Calculated properties

Formula & Symmetry & System & Theory & ΔEf [eV/atom] & lab value \\
\hline
CaNi₅ & P6/mmm & - & r²SCAN & -0.08 & - \\
CaAl2Si2-type BaCd₂As₂ & P3̄m1 & - & r²SCAN & -0.81 & - \\
TeO3 & R-3c & no spin & r2SCAN+U & -1.04 & TeO3 (R-3c): formation enthalpy = -348 kJ/mol (298 K) \\
rutile TiO2 & P42/mnm & - & r2SCAN+U & -3.29 & formation enthalpy = -945 kJ/mol (rutile, 298.15 K) \\
tetragonal WO₃ & P4/nmm & - & r2SCAN+rVV10 & -2.31 & WO3 (P21/c): formation enthalpy = -201.45 kcal/mol (298 K, yellow form) \\
RbEuAsSe3 & P21/c & - & r2SCAN+rVV10 & -1.26 & - \\
Na2Gd2Sb2Se9 & C2/m & - & r2SCAN+rVV10 & -1.14 & - \\
Sc₂GeSe₄ & Fd3̄m & - & r2SCANh & -1.43 & - \\
defect chalcopyrite CdGa2Te4 & I-4 & - & HSE06 & -0.49 & - \\
ScGe & Cmcm & - & r²SCAN & -0.90 & - \\
Mg₂RhAs & F4̄3m & - & r²SCAN & -0.29 & - \\
Sn₈Si(SCN)₇NSF₈ & Cm & - & HSE06+D3 & -0.57 & - \\
TiZn₈Si₇Sb₁₆ & I4̄ & - & HSEsol & -0.01 & - \\
ZrAsSe & Immm & - & r2SCAN+rVV10 & -1.31 & - \\
L10 FeNi & P4/mmm & - & r²SCAN & -0.10 & - \\
Ca3Sn2O7 & Cmc21 & - & r²SCAN & -2.61 & - \\